Simulation summary

Task: estimate the r2SCAN result for BaAgAsTe3 (110) in P2_1/m (7.8 Å thick film).
Answer: CBM depth below vacuum 3.30 eV

Q: What does HSEsol give for Cd3SSe2 (10-10) in P6_3mc (11.0 Å thick film)?
A: The CBM depth below vacuum is 4.31 eV.

Task: estimate the EV93 result for the (010) surface of Ca2AlGeAs in P21/m (4.2 Å film).
Answer: CBM depth below vacuum 2.69 eV

Task: estimate the PBEsol result for Ca3SeC3 (11-20) in P-6m2 (4.0 Å thick film).
Answer: CBM depth below vacuum 2.14 eV

Task: estimate the PBEsol result for Zn5SeTe4 (100) in I-4m2 (8.5 Å thick film).
Answer: CBM depth below vacuum 3.58 eV

Q: What does TASK give for the (110) surface of ZnMoO4 in P2/c (7.2 Å film)?
A: The CBM depth below vacuum is 4.94 eV.

Task: estimate the r2SCAN result for the (001) surface of InSnI3 in C2/m (11.6 Å film).
Answer: CBM depth below vacuum 3.59 eV

Q: What does r2SCAN give for GaBN2 (11-20) in P3m1 (5.7 Å thick film)?
A: The CBM depth below vacuum is 3.10 eV.

Task: estimate the r2SCAN result for the (001) surface of PbTe2 in Pa-3 (15.3 Å film).
Answer: CBM depth below vacuum 3.69 eV

Q: What does HSE06 give for BaSrNCl (11-20) in R3m (11.8 Å thick film)?
A: The CBM depth below vacuum is 1.14 eV.

Task: estimate the SCAN result for GaAl4Sb5 (100) in I-4m2 (8.7 Å thick film).
Answer: CBM depth below vacuum 4.11 eV

Q: What does HISS+SOC give for a two-dimensional structure of Sb2SeTe2 in P-1 (layer count 2)?
A: The CBM depth below vacuum is 4.70 eV.